Computed values

Formula	Symmetry	Method	Remark	Lattice constant c [Å]
rhombohedral AsSbSTe2	R3m	DFT (PBEsol)	doubtful	27.91